Fe3InSn5 (space group #191) was studied in DFT (r2SCAN), where its D(E_F) equals 0.36 per eV per atom.
Within DFT (r2SCAN), La5Y6Sc (space group #12) is found to have a D(E_F) of 1.00 per eV per atom.